pre-reactive complex in the gas-phase reaction of In(CH3)3 with CH3CH(CH3)OH forming In(CH3CH(CH3)O)(CH3)2 and CH4, spin multiplicity 1; ωB97X-D3(BJ); d(In–C) for the bond broken by the reaction 2.17 Å; indium-carbon bond order from Mayer analysis for the bond that the reaction breaks 1.03; d(H–O) for the bond broken by the reaction 0.97 Å; hydrogen-oxygen bond order from Mayer analysis for the bond that the reaction breaks 0.95; d(In–O) for the bond formed by the reaction 2.41 Å; MBO of the In–O bond that forms in the reaction 0.19